{"formula": "Ti₆Nb₂VZn₃", "sg": "No. 65", "case": "ε_biax = -1.2% in the (001) plane", "xc": "r2SCAN+SOC", "density of states within about 0.4 eV of the Fermi level [states/eV per atom]": 1.236, "energy relative to the unstrained cell [meV/atom]": 1.920, "mean in-plane stress, positive in tension [GPa]": -1.756}